Calculated properties

r²SCAN run on Ba4 Ca4 Ga1 Sn3 (P1) finished: Sn–neighbour distance averaged over the 11 closest atoms = 3.499 Å